Computed values

formula & functional & remark & thermochemical onset at 0 K [eV] \\
\hline
reaction NbO(OH)₃(g) + e⁻ → NbO(OH)₂⁻(g) + OH(g) & r2SCAN-D4//ωB97X-D3(BJ) & not checked against measurements & 4.30 \\
gas-phase dissociative electron attachment e⁻ + GaH3(NMe3) → GaH2(NMe3)⁻ + H & r2SCAN-D4//ωB97X-D3(BJ) & not checked against measurements & 3.01 \\